With GGA-PBEsol, we obtain for the WC-type TaC(11-20) surface (10.7 Å thick film) (remark: doubtful: it includes the strain energy of another functional's geometry) a surface energy per unit area of 2.77 J/m². Measurements on TaC (phase not stated) find a mean surface energy of 1.29 J/m² (1373 K).

Calculations on the monoclinic InGa2P2As(010) surface (Cm, #8) (8.0 Å thick film) with SevenNet-l3i5 (machine-learned potential) yield a surface energy per unit area of 0.60 J/m².

With GGA-PBEsol, we obtain for the monoclinic PdNi4(100) surface (C2/m, #12) (10.8 Å thick film) a surface energy per unit area of 2.28 J/m².

Calculations on the orthorhombic Cd3SSe2(010) surface (Imm2, #44) (12.7 Å thick film) with Stillinger-Weber (force field) yield a surface energy per unit area of 0.80 J/m².

Calculations on the (100) surface of cotunnite-type CaH2 (Pnma) (11.8 Å film) with PBE+D3 (remark: doubtful: it includes the strain energy of another functional's geometry) yield a surface energy per unit area of 0.77 J/m².

Calculations on the (110) surface of stishovite (SiO2) (15.0 Å thick film) with RPBE (remark: doubtful: it includes the strain energy of another functional's geometry) yield a surface energy per unit area of 0.84 J/m². Measurements on SiO2 (phase not stated) find a mean surface energy of 0.287 J/m² (surface free energy in vacuo).

Calculations on the rhombohedral MgPbO3(11-20) surface (R3c, #161) (5.4 Å thick film) with GGA-PBEsol yield a surface energy per unit area of 1.16 J/m².

With GGA-PBEsol, we obtain for the (11-20) surface of Pb5S3Se2 (R-3m) (8.5 Å film) a surface energy per unit area of 0.36 J/m².

Calculations on the wurtzite ZnO(10-10) surface (8.4 Å thick film) with MACE-MPA-0 (machine-learned potential) yield a surface energy per unit area of 0.88 J/m².

With GGA-PBE, we obtain for the rhombohedral GeC(11-20) surface (R-3m, #166) (8.1 Å thick film) a surface energy per unit area of 1.34 J/m².

Calculations on the monoclinic CoNiAl5(010) surface (Cm, #8) (5.6 Å thick film) with MACE-MPA-0 (machine-learned potential) yield a surface energy per unit area of 1.18 J/m².

With PW91, we obtain for the (100) surface of W3GeSi5 (Fmm2) (9.1 Å film) (remark: doubtful: it includes the strain energy of another functional's geometry) a surface energy per unit area of 2.07 J/m².

With GGA-PBE, we obtain for the monoclinic In3Al2P4Sb(010) surface (Cm, #8) (8.2 Å thick film) (remark: doubtful: it includes the strain energy of another functional's geometry) a surface energy per unit area of 0.55 J/m².

With RPBE+D3, we obtain for the (11-20) surface of InGaNAs (P3m1) (7.5 Å film) (remark: doubtful: it includes the strain energy of another functional's geometry) a surface energy per unit area of 0.61 J/m².

Calculations on the tetragonal CuO(101) surface (P42/mmc, #131) (10.1 Å thick film) with revPBE+D3(BJ) (remark: doubtful: it includes the strain energy of another functional's geometry) yield a surface energy per unit area of 1.12 J/m².

Calculations on the CuPt-type Ga2AsSb(11-20) surface (6.4 Å thick film) with GGA-PBE yield a surface energy per unit area of 0.49 J/m².